Relaxed structures from a DFT study of a Si dangling bond (backed by three Si) near the interface of HfSiO4 on Si(001)

They can include metastable forms and reference structures, such as a clean host or a free molecule. Learned potentials proposed many of the starting structures, and made any amorphous part.

A reaction's end (H6Hf19O88Si123), relaxed in r2SCAN:
236
Lattice="10.8885 0 0 0 10.8885 0 -1.2979 0.0441 32.6726" pbc="T T T"
O 9.244 1.442 0.137
O 1.201 3.95 0.061
O 3.59 6.826 0.064
Si 0.248 5.238 0.449
Si 4.824 5.784 0.43
Si 5.626 10.259 0.44
Si 8.102 2.514 0.626
Si 7.431 8.664 0.617
Si 10.349 0.36 0.682
Si 2.278 2.898 0.742
Si 2.55 7.936 0.72
Si 9.323 4.198 1.724
Si 6.477 1.254 1.758
Si 6.448 6.888 1.786
Si 3.839 9.545 1.846
Si 3.841 4.165 1.898
Si 9.187 9.584 1.876
Si 1.038 1.427 2.038
Si 1.1 6.741 2.054
Si 5.187 2.701 3.144
Si 7.884 5.505 3.082
Si 2.463 0.012 3.223
Si 10.555 8.188 3.216
Si 7.851 0.041 3.272
Si 10.574 2.862 3.281
Si 5.121 8.167 3.273
Si 2.501 5.443 3.379
Si 6.556 4.104 4.492
Si 3.8 1.402 4.57
Si 9.217 1.443 4.594
Si 9.184 6.835 4.559
Si 1.075 9.542 4.563
Si 6.494 9.55 4.613
Si 1.073 4.118 4.678
Si 3.816 6.845 4.689
Si 10.606 0.051 5.91
Si 7.87 2.787 5.948
Si 5.209 5.447 5.935
Si 5.139 0.041 5.953
Si 2.436 2.727 5.975
Si 10.568 5.506 5.954
Si 2.416 8.214 5.98
Si 7.856 8.186 5.958
Si 1.065 1.375 7.331
Si 6.508 1.412 7.295
Si 3.812 4.114 7.292
Si 9.23 4.134 7.328
Si 6.52 6.819 7.34
Si 1.043 6.855 7.314
Si 3.78 9.579 7.336
Si 9.241 9.572 7.274
Si 7.872 0.036 8.634
Si 2.431 5.484 8.634
Si 2.421 0.035 8.71
Si -0.296 2.759 8.679
Si 5.161 2.769 8.66
Si 7.881 5.478 8.712
Si -0.304 8.223 8.659
Si 5.142 8.197 8.685
Si 3.811 1.424 10.023
Si 9.202 1.391 10.021
Si 1.091 4.132 10.018
Si 3.758 6.835 10.036
Si 9.241 6.872 10.039
Si 6.529 9.57 10.027
Si 6.498 4.113 10.058
Si 1.049 9.547 10.05
Si -0.331 0.026 11.371
Si 5.171 0.063 11.373
Si 7.836 2.724 11.413
Si 2.479 2.799 11.381
Si -0.27 5.508 11.365
Si 5.127 5.489 11.399
Si 2.404 8.185 11.421
Si 7.875 8.21 11.414
Si 1.086 1.4 12.63
Si 9.23 4.139 12.663
Si 3.81 9.587 12.7
Si 6.472 1.382 12.839
Si 3.816 4.141 12.821
Si 1.05 6.826 12.817
Si 6.48 6.851 12.755
Si 9.218 9.579 12.795
Si -0.246 2.779 13.93
Si 2.423 0.06 14.002
Si 7.834 5.424 14.046
Si 5.151 8.28 14.111
Si 5.138 2.77 14.243
Si 2.45 5.495 14.191
Si -0.339 8.194 14.163
Si 7.835 10.893 14.198
Si 9.296 1.475 15.296
Si 1.042 4.059 15.419
Si 9.066 6.85 15.435
Si 1.131 9.586 15.405
Si 3.649 1.399 15.503
Si 3.836 6.913 15.51
Si 6.581 4.102 15.589
Si 6.498 9.526 15.656
Si -0.15 0.218 16.607
Si -0.515 5.325 16.579
Si 5.591 5.928 16.688
Si 8.342 2.99 16.808
Si 2.72 8.543 16.819
Si 4.88 10.805 16.817
Si 2 2.461 16.889
Si 7.303 7.606 16.882
O 9.351 4.224 17.25
O 0.879 1.295 17.378
O 3.838 9.65 17.518
H 9.955 10.359 17.622
O 0.309 6.198 17.669
H 5.112 5.585 18.047
O 5.356 0.82 18.107
O 8.201 2.073 18.123
O 2.072 8.205 18.285
O 2.384 2.979 18.373
O 7.624 7.681 18.486
H 6.996 5.471 19.011
Hf 0.585 7.153 19.323
H 7.325 4.938 19.428
O 3.155 0.63 19.622
Si 4.788 0.987 19.608
O -0.31 0.417 19.843
O 9.912 8.528 19.79
Hf 3.196 9.4 19.897
Hf 8.854 1.689 19.963
Hf 1.531 2.08 19.98
O 9.808 5.854 20.011
O -0.101 3.24 20.149
O 4.159 7.717 20.077
O 5.099 2.432 20.238
O 7.523 0.357 20.296
O 4.346 5.032 20.257
O 1.955 6.228 20.32
Hf 8.215 7.248 20.337
O 1.271 9.185 20.355
O 8.348 3.596 20.51
Si -0.232 9.81 20.522
O 5.208 10.521 20.466
Si 9.74 4.363 20.744
Si 3.524 6.357 20.733
Si 4.25 3.605 21.016
O 2.709 3.155 21.095
O 7.593 8.954 21.262
Si 6.627 10.337 21.436
O 7.031 6.218 21.687
O 1.39 0.932 21.888
O 9.342 1.633 22.11
O 3.176 9.748 22.053
O -0.624 9.879 22.084
O 9.999 4.715 22.312
O 3.628 6.569 22.312
O 9.288 7.331 22.332
O 4.906 3.868 22.509
O 6.921 0.55 22.645
O 5.74 9.229 22.606
Si 2.67 0.281 22.716
O 3.838 1.341 22.919
Si 8.023 1.649 23.123
Si 9.67 6.023 23.225
Hf 7.35 7.982 23.187
Hf -0.178 0.377 23.321
Hf 6.556 5.025 23.349
Hf 4.141 8.18 23.337
O 7.341 3.091 23.375
O 5.739 6.956 23.921
O 2.091 7.988 24.03
O 8.262 5.874 24.061
O 1.858 10.888 24.106
Hf 4.572 2.666 24.204
O 0.045 6.195 24.193
O 8.906 0.977 24.354
O 7.861 9.118 24.654
Si 1.352 6.814 24.889
O 5.676 1.288 25.019
O -0.225 10.01 24.967
O 5.62 4.368 25.175
O 2.447 5.653 25.209
O 3.984 9.21 25.172
O 3.009 3.1 25.332
Hf 1.754 9.427 25.734
Hf 8.865 10.303 25.798
Si 2.529 4.38 26.207
O 0.98 7.67 26.213
Si 5.916 1.087 26.583
Si 4.538 9.263 26.698
O 7.452 0.668 26.916
O -1.05 1.171 26.947
O 1.068 4.274 26.931
O 5.665 8.161 27.072
O 5.066 10.725 27.096
Hf 5.712 4.414 27.22
O 1.216 10.628 27.225
O 5.635 2.485 27.307
O 3.588 4.602 27.447
O 8.982 9.156 27.407
O 3.168 9.092 27.529
O 7.629 4.717 27.736
Si 0.215 0.775 27.818
O 1.135 2.017 28.396
O 5.188 6.142 28.647
Si 5.805 7.647 28.63
Hf 8.412 1.096 28.674
Hf 0.603 4.096 28.778
O 9.573 3.209 28.884
Si 8.476 8.887 28.908
Si 8.651 4.602 28.985
O 7.388 7.673 29.012
O 3.539 0.846 29.062
O -0.918 5.613 29.057
O -0.586 0.301 29.182
O 5.255 3.807 29.539
O 7.844 10.266 29.463
Si 2.313 1.697 29.579
O 1.625 5.719 29.636
O 4.911 8.565 29.594
Hf 3.681 5.045 29.698
Hf 3.352 9.777 29.662
O 7.18 2.074 29.783
O -1.081 8.511 29.824
O 2.411 3.31 29.894
O 1.619 8.777 29.927
O 7.728 4.553 30.329
Si 6.553 3.4 30.425
Hf 0.184 7.021 30.395
O 1.576 0.676 30.613
Hf 0.197 10.106 30.742
O 3.978 5.392 31.587
O 3.849 10.268 31.561
O -0.95 6.11 31.717
H 6.559 8.305 31.921
O 6.11 3.197 31.958
O -1.046 10.802 32.041
O 0.401 8.434 32.059
H 1.686 2.237 32.326

A reaction's end (H6Hf19O88Si123), relaxed in r2SCAN:
236
Lattice="10.8885 0 0 0 10.8885 0 -1.2979 0.0441 32.6726" pbc="T T T"
O 9.243 1.443 0.137
O 1.201 3.951 0.061
O 3.589 6.827 0.064
Si 0.247 5.239 0.449
Si 4.824 5.785 0.43
Si 5.625 10.26 0.44
Si 8.101 2.515 0.626
Si 7.431 8.666 0.617
Si 10.348 0.361 0.682
Si 2.277 2.899 0.742
Si 2.55 7.938 0.72
Si 9.322 4.199 1.724
Si 6.476 1.255 1.758
Si 6.447 6.89 1.786
Si 3.839 9.546 1.846
Si 3.841 4.167 1.898
Si 9.186 9.586 1.876
Si 1.037 1.429 2.038
Si 1.099 6.742 2.054
Si 5.186 2.702 3.144
Si 7.883 5.506 3.081
Si 2.462 0.013 3.223
Si 10.554 8.19 3.216
Si 7.851 0.043 3.272
Si 10.574 2.863 3.281
Si 5.12 8.168 3.273
Si 2.5 5.445 3.379
Si 6.556 4.106 4.492
Si 3.799 1.404 4.57
Si 9.217 1.444 4.594
Si 9.184 6.836 4.559
Si 1.074 9.543 4.563
Si 6.493 9.552 4.613
Si 1.072 4.12 4.678
Si 3.815 6.847 4.689
Si 10.605 0.052 5.91
Si 7.869 2.788 5.948
Si 5.209 5.449 5.935
Si 5.138 0.043 5.953
Si 2.435 2.729 5.975
Si 10.567 5.508 5.954
Si 2.416 8.216 5.98
Si 7.855 8.188 5.958
Si 1.064 1.377 7.331
Si 6.507 1.414 7.295
Si 3.811 4.116 7.292
Si 9.229 4.135 7.328
Si 6.519 6.821 7.34
Si 1.042 6.857 7.315
Si 3.779 9.581 7.336
Si 9.24 9.574 7.274
Si 7.872 0.038 8.634
Si 2.43 5.486 8.634
Si 2.42 0.037 8.71
Si -0.297 2.76 8.679
Si 5.16 2.771 8.66
Si 7.88 5.479 8.712
Si -0.305 8.225 8.659
Si 5.141 8.199 8.685
Si 3.81 1.425 10.023
Si 9.201 1.393 10.021
Si 1.091 4.134 10.018
Si 3.757 6.837 10.036
Si 9.24 6.874 10.039
Si 6.528 9.572 10.027
Si 6.497 4.115 10.058
Si 1.048 9.549 10.05
Si -0.332 0.028 11.371
Si 5.17 0.065 11.373
Si 7.835 2.726 11.413
Si 2.478 2.801 11.381
Si -0.27 5.51 11.365
Si 5.126 5.491 11.399
Si 2.403 8.187 11.421
Si 7.874 8.212 11.415
Si 1.085 1.402 12.63
Si 9.229 4.141 12.663
Si 3.809 9.588 12.7
Si 6.471 1.384 12.839
Si 3.815 4.143 12.822
Si 1.05 6.828 12.817
Si 6.479 6.853 12.756
Si 9.217 9.581 12.795
Si -0.247 2.781 13.93
Si 2.422 0.061 14.002
Si 7.833 5.425 14.046
Si 5.15 8.281 14.111
Si 5.137 2.771 14.243
Si 2.449 5.497 14.192
Si -0.339 8.196 14.163
Si 7.834 10.895 14.198
Si 9.296 1.477 15.296
Si 1.041 4.061 15.42
Si 9.066 6.851 15.434
Si 1.131 9.587 15.406
Si 3.648 1.4 15.503
Si 3.836 6.913 15.511
Si 6.581 4.104 15.589
Si 6.497 9.528 15.656
Si -0.151 0.22 16.607
Si -0.517 5.327 16.579
Si 5.591 5.929 16.689
Si 8.341 2.991 16.808
Si 2.72 8.544 16.819
Si 4.88 10.807 16.817
Si 1.999 2.462 16.889
Si 7.303 7.607 16.881
O 9.349 4.227 17.25
O 0.878 1.297 17.378
O 3.838 9.652 17.518
H 9.954 10.361 17.622
O 0.309 6.2 17.669
H 5.114 5.585 18.049
O 5.356 0.822 18.107
O 8.201 2.074 18.123
O 2.072 8.206 18.286
O 2.385 2.98 18.373
O 7.626 7.684 18.485
H 7.002 5.482 19.014
Hf 0.585 7.153 19.323
H 7.326 4.95 19.435
O 3.155 0.63 19.622
Si 4.788 0.988 19.608
O -0.31 0.417 19.843
O 9.912 8.528 19.79
Hf 3.196 9.401 19.898
Hf 8.854 1.689 19.963
Hf 1.531 2.081 19.98
O 9.809 5.854 20.011
O -0.102 3.24 20.148
O 4.16 7.718 20.078
O 5.099 2.433 20.238
O 7.524 0.357 20.295
O 4.348 5.032 20.257
O 1.956 6.228 20.319
Hf 8.216 7.248 20.337
O 1.271 9.185 20.356
O 8.348 3.597 20.509
Si -0.232 9.81 20.522
O 5.208 10.522 20.466
Si 9.74 4.363 20.744
Si 3.525 6.357 20.733
Si 4.25 3.606 21.016
O 2.709 3.156 21.094
O 7.594 8.953 21.262
Si 6.628 10.337 21.435
O 7.03 6.22 21.689
O 1.39 0.932 21.888
O 9.343 1.634 22.11
O 3.176 9.749 22.053
O -0.624 9.88 22.084
O 9.999 4.715 22.312
O 3.628 6.57 22.313
O 9.289 7.331 22.332
O 4.906 3.868 22.509
O 6.921 0.55 22.644
O 5.741 9.229 22.606
Si 2.671 0.282 22.716
O 3.838 1.342 22.919
Si 8.023 1.65 23.122
Si 9.67 6.023 23.225
Hf 7.35 7.982 23.187
Hf -0.178 0.378 23.321
Hf 6.556 5.025 23.35
Hf 4.141 8.18 23.337
O 7.342 3.091 23.374
O 5.74 6.957 23.922
O 2.091 7.989 24.03
O 8.262 5.874 24.062
O 1.858 10.889 24.106
Hf 4.571 2.667 24.204
O 0.046 6.195 24.192
O 8.907 0.977 24.354
O 7.862 9.118 24.654
Si 1.352 6.815 24.889
O 5.676 1.289 25.019
O -0.225 10.011 24.967
O 5.62 4.369 25.176
O 2.448 5.654 25.209
O 3.984 9.212 25.171
O 3.008 3.101 25.333
Hf 1.754 9.427 25.733
Hf 8.865 10.304 25.797
Si 2.528 4.381 26.207
O 0.98 7.671 26.213
Si 5.916 1.088 26.582
Si 4.538 9.264 26.698
O 7.453 0.668 26.915
O -1.05 1.173 26.947
O 1.068 4.275 26.931
O 5.665 8.162 27.072
O 5.066 10.726 27.097
Hf 5.712 4.415 27.22
O 1.216 10.629 27.224
O 5.636 2.486 27.307
O 3.588 4.603 27.447
O 8.982 9.157 27.407
O 3.168 9.093 27.528
O 7.629 4.718 27.735
Si 0.214 0.776 27.817
O 1.135 2.018 28.396
O 5.188 6.143 28.647
Si 5.805 7.648 28.63
Hf 8.412 1.097 28.674
Hf 0.603 4.097 28.778
O 9.573 3.209 28.883
Si 8.476 8.888 28.908
Si 8.651 4.603 28.985
O 7.388 7.674 29.011
O 3.539 0.846 29.062
O -0.918 5.614 29.057
O -0.586 0.302 29.182
O 5.255 3.808 29.539
O 7.844 10.267 29.463
Si 2.312 1.698 29.579
O 1.625 5.72 29.636
O 4.91 8.566 29.594
Hf 3.681 5.046 29.698
Hf 3.352 9.778 29.662
O 7.18 2.075 29.783
O -1.082 8.512 29.824
O 2.411 3.311 29.894
O 1.618 8.778 29.927
O 7.728 4.553 30.328
Si 6.553 3.401 30.425
Hf 0.184 7.023 30.395
O 1.576 0.678 30.612
Hf 0.197 10.107 30.742
O 3.978 5.393 31.587
O 3.849 10.269 31.561
O -0.95 6.111 31.717
H 6.558 8.306 31.921
O 6.109 3.199 31.958
O -1.046 10.803 32.04
O 0.4 8.435 32.058
H 1.685 2.239 32.326

A reaction's end (H6Hf19O88Si123), relaxed in r2SCAN:
236
Lattice="10.8885 0 0 0 10.8885 0 -1.2979 0.0441 32.6726" pbc="T T T"
O 9.248 1.435 0.135
O 1.209 3.942 0.058
O 3.596 6.821 0.066
Si 0.255 5.229 0.45
Si 4.83 5.778 0.43
Si 5.632 10.251 0.439
Si 8.107 2.507 0.627
Si 7.438 8.656 0.615
Si 10.353 0.354 0.683
Si 2.285 2.89 0.741
Si 2.554 7.93 0.719
Si 9.332 4.188 1.726
Si 6.484 1.244 1.759
Si 6.456 6.879 1.785
Si 3.847 9.536 1.846
Si 3.849 4.156 1.896
Si 9.194 9.575 1.875
Si 1.046 1.419 2.037
Si 1.108 6.731 2.054
Si 5.195 2.691 3.144
Si 7.893 5.496 3.081
Si 10.563 8.179 3.215
Si 2.471 10.892 3.222
Si 7.86 0.031 3.272
Si 10.584 2.852 3.283
Si 5.13 8.157 3.273
Si 2.51 5.434 3.378
Si 6.567 4.093 4.491
Si 3.81 1.391 4.57
Si 9.228 1.431 4.594
Si 9.195 6.824 4.559
Si 1.085 9.531 4.562
Si 6.504 9.539 4.614
Si 1.084 4.108 4.679
Si 3.827 6.834 4.69
Si 10.617 0.038 5.91
Si 7.882 2.775 5.947
Si 5.222 5.435 5.935
Si 5.149 0.031 5.953
Si 2.448 2.716 5.976
Si 10.579 5.496 5.954
Si 2.428 8.203 5.979
Si 7.868 8.174 5.958
Si 1.078 1.361 7.33
Si 6.521 1.4 7.295
Si 3.826 4.1 7.292
Si 9.243 4.121 7.327
Si 1.057 6.843 7.314
Si 6.535 6.805 7.34
Si 3.792 9.566 7.336
Si 9.255 9.559 7.274
Si 7.887 0.023 8.633
Si 2.446 5.471 8.631
Si 2.435 0.022 8.711
Si -0.282 2.745 8.677
Si 5.176 2.755 8.663
Si 7.896 5.464 8.714
Si -0.288 8.211 8.662
Si 5.156 8.183 8.683
Si 3.827 1.407 10.026
Si 9.218 1.376 10.019
Si 1.11 4.117 10.013
Si 3.774 6.821 10.033
Si 9.26 6.857 10.04
Si 6.546 9.555 10.024
Si 6.514 4.099 10.061
Si 1.067 9.534 10.056
Si -0.315 0.016 11.373
Si 5.188 0.044 11.374
Si 7.854 2.707 11.413
Si 2.496 2.786 11.38
Si -0.245 5.492 11.363
Si 5.141 5.477 11.4
Si 2.426 8.17 11.424
Si 7.892 8.197 11.412
Si 1.105 1.389 12.63
Si 9.254 4.121 12.655
Si 3.834 9.565 12.709
Si 6.489 1.362 12.838
Si 3.831 4.128 12.824
Si 1.078 6.805 12.818
Si 6.496 6.84 12.753
Si 9.235 9.565 12.794
Si -0.221 2.772 13.934
Si 2.441 0.043 13.998
Si 7.853 5.406 14.026
Si 5.179 8.263 14.13
Si 5.153 2.752 14.236
Si 2.477 5.482 14.209
Si -0.314 8.176 14.15
Si 7.851 10.875 14.202
Si 9.318 1.456 15.286
Si 1.062 4.047 15.436
Si 9.089 6.829 15.407
Si 1.153 9.562 15.396
Si 3.668 1.379 15.5
Si 3.878 6.89 15.538
Si 6.609 4.081 15.566
Si 6.53 9.509 15.683
Si -0.141 0.185 16.595
Si -0.512 5.318 16.579
Si 5.654 5.898 16.699
Si 8.358 2.971 16.79
Si 2.74 8.532 16.823
Si 4.898 10.796 16.827
Si 2.007 2.424 16.887
Si 7.344 7.56 16.876
O 9.356 4.211 17.245
O 0.888 1.259 17.363
O 3.85 9.646 17.529
H 2.773 5.667 17.634
H 9.968 10.328 17.614
O 0.252 6.239 17.672
H 2.83 5.046 18.039
O 5.345 0.828 18.116
O 8.201 2.049 18.098
H 5.309 5.556 18.1
O 2.073 8.21 18.287
O 2.376 2.934 18.38
O 7.64 7.547 18.493
Hf 0.564 7.186 19.322
O 3.137 0.636 19.633
Si 4.768 1 19.613
O -0.323 0.46 19.844
O 9.896 8.574 19.782
Hf 3.186 9.412 19.895
Hf 8.824 1.73 19.957
Hf 1.496 2.082 19.996
O 9.799 5.891 20.016
O -0.127 3.265 20.146
O 4.14 7.727 20.104
O 5.072 2.446 20.239
O 7.5 0.391 20.303
O 4.301 5.042 20.258
O 1.256 9.224 20.34
O 1.914 6.267 20.354
Hf 8.227 7.291 20.365
O 8.311 3.643 20.452
Si -0.244 9.851 20.516
O 5.192 10.535 20.473
Si 9.703 4.393 20.725
Si 3.491 6.368 20.75
Si 4.22 3.615 21.018
O 2.68 3.163 21.102
O 7.586 8.989 21.274
Si 6.611 10.364 21.444
O 7.03 6.226 21.657
O 1.376 0.943 21.896
O 9.325 1.664 22.109
O 3.158 9.756 22.058
O -0.638 9.909 22.078
O 9.948 4.731 22.301
O 3.611 6.563 22.331
O 9.281 7.362 22.35
O 4.887 3.879 22.506
O 5.726 9.246 22.612
Si 2.658 0.291 22.722
O 6.905 0.571 22.656
O 3.827 1.349 22.924
Si 8.011 1.671 23.124
Si 9.649 6.036 23.225
Hf 7.336 8.005 23.2
Hf -0.192 0.398 23.325
Hf 6.539 5.042 23.328
Hf 4.121 8.191 23.33
O 7.326 3.112 23.37
O 5.728 6.967 23.907
O 2.071 7.995 24.026
O 8.237 5.9 24.057
O 1.844 10.9 24.111
Hf 4.567 2.679 24.204
O 0.031 6.187 24.188
O 8.895 0.998 24.356
O 7.832 9.143 24.665
Si 1.334 6.818 24.885
O 5.673 1.301 25.019
O -0.242 10.022 24.962
O 5.613 4.382 25.169
O 2.433 5.662 25.211
O 3.969 9.21 25.168
O 3.003 3.11 25.331
Hf 1.74 9.43 25.731
Hf 8.854 10.323 25.802
Si 2.52 4.388 26.208
O 0.958 7.676 26.207
Si 5.905 1.097 26.583
Si 4.528 9.265 26.693
O 7.442 0.683 26.924
O 1.062 4.276 26.934
O -1.058 1.178 26.952
O 5.654 8.163 27.065
O 5.059 10.727 27.086
Hf 5.706 4.422 27.212
O 1.202 10.627 27.224
O 5.615 2.494 27.305
O 3.582 4.611 27.445
O 8.976 9.172 27.407
O 3.158 9.096 27.525
O 7.624 4.714 27.734
Si 0.206 0.777 27.821
O 1.131 2.016 28.396
O 5.187 6.143 28.644
Si 5.8 7.65 28.624
Hf 8.406 1.1 28.682
Hf 0.597 4.096 28.781
O 9.567 3.208 28.888
Si 8.472 8.892 28.908
Si 8.645 4.601 28.985
O 7.384 7.677 29.002
O 3.539 0.847 29.057
O -0.924 5.612 29.056
O -0.591 0.304 29.186
O 5.249 3.808 29.544
O 7.839 10.268 29.47
Si 2.312 1.697 29.576
O 1.619 5.718 29.638
O 4.906 8.567 29.588
Hf 3.678 5.046 29.697
Hf 3.349 9.779 29.663
O 7.171 2.076 29.786
O -1.085 8.51 29.821
O 2.408 3.31 29.892
O 1.617 8.774 29.925
O 7.721 4.556 30.328
Si 6.546 3.404 30.429
Hf 0.179 7.019 30.395
O 1.579 0.67 30.606
Hf 0.197 10.102 30.74
O 3.98 5.39 31.585
O 3.852 10.266 31.56
O -0.949 6.102 31.718
H 6.565 8.296 31.919
O 6.112 3.197 31.964
O -1.041 10.796 32.042
O 0.403 8.428 32.058
H 1.693 2.229 32.324

A reaction's end (H6Hf19O88Si123), relaxed in r2SCAN:
236
Lattice="10.8885 0 0 0 10.8885 0 -1.2979 0.0441 32.6726" pbc="T T T"
O 9.244 1.443 0.137
O 1.202 3.95 0.061
O 3.59 6.826 0.064
Si 0.248 5.238 0.449
Si 4.825 5.784 0.43
Si 5.626 10.259 0.439
Si 8.102 2.514 0.626
Si 7.432 8.665 0.617
Si 10.349 0.361 0.682
Si 2.279 2.898 0.742
Si 2.55 7.937 0.72
Si 9.323 4.198 1.724
Si 6.477 1.254 1.758
Si 6.448 6.889 1.786
Si 3.84 9.545 1.846
Si 3.842 4.166 1.898
Si 9.187 9.585 1.876
Si 1.039 1.428 2.038
Si 1.1 6.741 2.054
Si 5.188 2.701 3.144
Si 7.884 5.505 3.081
Si 2.463 0.012 3.223
Si 10.555 8.189 3.216
Si 7.852 0.042 3.272
Si 10.575 2.862 3.281
Si 5.121 8.167 3.273
Si 2.502 5.444 3.379
Si 6.557 4.105 4.492
Si 3.801 1.403 4.57
Si 9.218 1.443 4.594
Si 9.185 6.835 4.559
Si 1.075 9.543 4.563
Si 6.495 9.551 4.613
Si 1.074 4.119 4.677
Si 3.816 6.846 4.689
Si 10.606 0.052 5.91
Si 7.871 2.788 5.947
Si 5.21 5.448 5.935
Si 5.139 0.042 5.953
Si 2.437 2.728 5.975
Si 10.569 5.507 5.954
Si 2.417 8.215 5.98
Si 7.856 8.187 5.958
Si 1.065 1.376 7.33
Si 6.509 1.413 7.295
Si 3.812 4.115 7.292
Si 9.231 4.134 7.328
Si 6.521 6.82 7.34
Si 1.044 6.856 7.314
Si 3.781 9.58 7.336
Si 9.241 9.573 7.273
Si 7.873 0.037 8.634
Si 2.432 5.485 8.634
Si 2.422 0.036 8.71
Si -0.295 2.759 8.679
Si 5.162 2.77 8.66
Si 7.882 5.478 8.712
Si -0.303 8.224 8.659
Si 5.143 8.198 8.684
Si 3.812 1.424 10.023
Si 9.203 1.392 10.021
Si 1.092 4.133 10.017
Si 3.759 6.836 10.035
Si 9.242 6.873 10.038
Si 6.53 9.571 10.027
Si 6.499 4.114 10.058
Si 1.05 9.548 10.05
Si -0.33 0.027 11.371
Si 5.172 0.064 11.372
Si 7.837 2.725 11.413
Si 2.48 2.8 11.381
Si -0.269 5.509 11.365
Si 5.128 5.49 11.399
Si 2.404 8.186 11.421
Si 7.876 8.211 11.414
Si 1.087 1.401 12.629
Si 9.231 4.14 12.663
Si 3.811 9.587 12.7
Si 6.473 1.383 12.839
Si 3.817 4.141 12.821
Si 1.051 6.827 12.817
Si 6.481 6.852 12.755
Si 9.219 9.58 12.795
Si -0.245 2.78 13.929
Si 2.423 0.06 14.002
Si 7.835 5.424 14.046
Si 5.151 8.28 14.111
Si 5.138 2.77 14.242
Si 2.45 5.495 14.191
Si -0.338 8.195 14.163
Si 7.836 10.893 14.197
Si 9.298 1.475 15.296
Si 1.043 4.059 15.419
Si 9.067 6.85 15.434
Si 1.132 9.586 15.405
Si 3.65 1.399 15.503
Si 3.837 6.912 15.51
Si 6.582 4.103 15.588
Si 6.499 9.527 15.656
Si -0.15 0.218 16.607
Si -0.515 5.325 16.578
Si 5.593 5.928 16.688
Si 8.342 2.99 16.808
Si 2.721 8.542 16.818
Si 4.881 10.805 16.817
Si 2.001 2.461 16.889
Si 7.304 7.606 16.881
O 9.351 4.224 17.25
O 0.88 1.295 17.378
O 3.839 9.65 17.518
H 9.955 10.359 17.621
O 0.31 6.198 17.669
H 5.116 5.584 18.048
O 5.356 0.82 18.107
O 8.201 2.073 18.122
O 2.073 8.204 18.285
O 2.386 2.979 18.372
O 7.626 7.683 18.485
H 7.005 5.478 19.014
Hf 0.586 7.152 19.322
H 7.327 4.945 19.436
O 3.156 0.629 19.622
Si 4.789 0.987 19.608
O -0.31 0.416 19.843
O 9.912 8.527 19.79
Hf 3.196 9.4 19.896
Hf 8.854 1.689 19.962
Hf 1.531 2.08 19.979
O 9.809 5.853 20.011
O -0.101 3.239 20.148
O 4.16 7.717 20.079
O 5.1 2.432 20.238
O 7.524 0.356 20.295
O 4.347 5.031 20.258
O 1.956 6.227 20.319
Hf 8.216 7.247 20.336
O 1.271 9.185 20.355
O 8.349 3.597 20.508
Si -0.232 9.809 20.521
O 5.208 10.521 20.465
Si 9.741 4.363 20.744
Si 3.525 6.356 20.734
Si 4.25 3.604 21.016
O 2.709 3.154 21.094
O 7.594 8.953 21.261
Si 6.628 10.336 21.435
O 7.03 6.219 21.689
O 1.39 0.931 21.887
O 9.342 1.633 22.11
O 3.176 9.747 22.053
O -0.624 9.878 22.084
O 10 4.714 22.311
O 3.628 6.568 22.313
O 9.289 7.33 22.331
O 4.906 3.866 22.509
O 6.921 0.549 22.644
O 5.741 9.228 22.605
Si 2.67 0.28 22.716
O 3.838 1.34 22.919
Si 8.023 1.648 23.122
Si 9.67 6.022 23.225
Hf 7.35 7.98 23.186
Hf -0.178 0.376 23.32
Hf 6.556 5.024 23.349
Hf 4.141 8.179 23.337
O 7.342 3.09 23.374
O 5.739 6.955 23.921
O 2.091 7.987 24.029
O 8.262 5.872 24.061
O 1.858 10.887 24.105
Hf 4.57 2.666 24.204
O 0.045 6.194 24.192
O 8.906 0.976 24.353
O 7.861 9.117 24.653
Si 1.352 6.813 24.889
O 5.676 1.288 25.019
O -0.225 10.009 24.966
O 5.62 4.367 25.176
O 2.447 5.652 25.209
O 3.984 9.21 25.171
O 3.007 3.099 25.333
Hf 1.754 9.426 25.733
Hf 8.865 10.302 25.797
Si 2.528 4.379 26.208
O 0.98 7.67 26.213
Si 5.916 1.087 26.582
Si 4.538 9.262 26.697
O 7.452 0.667 26.915
O -1.05 1.171 26.947
O 1.067 4.274 26.931
O 5.664 8.161 27.071
O 5.066 10.724 27.096
Hf 5.711 4.413 27.22
O 1.215 10.628 27.224
O 5.635 2.484 27.307
O 3.587 4.601 27.447
O 8.982 9.156 27.407
O 3.167 9.091 27.528
O 7.629 4.716 27.735
Si 0.214 0.774 27.817
O 1.134 2.016 28.396
O 5.187 6.141 28.647
Si 5.804 7.646 28.63
Hf 8.412 1.096 28.674
Hf 0.602 4.096 28.779
O 9.572 3.208 28.883
Si 8.475 8.886 28.908
Si 8.651 4.601 28.985
O 7.387 7.672 29.011
O 3.539 0.845 29.061
O -0.919 5.612 29.057
O -0.586 0.3 29.182
O 5.255 3.806 29.539
O 7.843 10.265 29.463
Si 2.312 1.696 29.579
O 1.624 5.719 29.636
O 4.91 8.564 29.593
Hf 3.681 5.045 29.699
Hf 3.352 9.776 29.662
O 7.179 2.073 29.783
O -1.082 8.51 29.823
O 2.411 3.309 29.894
O 1.618 8.776 29.926
O 7.727 4.552 30.328
Si 6.552 3.4 30.425
Hf 0.183 7.021 30.395
O 1.576 0.675 30.612
Hf 0.196 10.106 30.742
O 3.978 5.392 31.587
O 3.849 10.267 31.56
O -0.951 6.11 31.717
H 6.559 8.306 31.921
O 6.109 3.197 31.958
O -1.046 10.802 32.04
O 0.401 8.434 32.058
H 1.687 2.238 32.326
